DFT results

DFT (r2SCAN) predicts that the point defect Mo_V in tetragonal Rh6VZr [P4/mmm] (1-in-4 replacement) has a D(E) averaged from about 0.4 eV below to about 0.4 eV above E_F of 0.685 states/eV per atom.
hybrid DFT (HSE06) predicts that orthorhombic ordered Sr0.375Ca0.625 [Cmmm] has a D(E) averaged from about 0.4 eV below to about 0.4 eV above E_F of 0.934 states/eV per atom.